Computed values

compound  space group  theory  volume per atom [Å³/atom]
Cs2K2CdAs2  R-3m  WC  42